Simulation summary

r2SCAN meta-GGA predicts that cubic TiWRe$_{2}$ (Fm$\bar{3}$m) has a r2SCAN product of volumetric thermal expansion coefficient and isothermal bulk modulus at 300 K of 4.31 MPa/K and a r2SCAN magnitude of the average linear TEC at T = 300 K of 4.8 ×10⁻⁶ K⁻¹.